Simulation summary

1. Al2MoF9 (P-3m1): r²SCAN+U calculated least direct gap 4.98 eV